Compound & Space group & Theory & Density [g/cm³] & Energy above competing phases [meV/atom] & Cohesive energy [eV/atom] \\
\hline
LuZrF$_{7}$ & P2$_{1}$, #4 & r2SCAN meta-GGA & 4.92 & 18 & 5.98 \\
Cs$_{2}$PdCl$_{4}$F & Cmmm, #65 & r2SCAN meta-GGA & 3.54 & 20 & 3.14 \\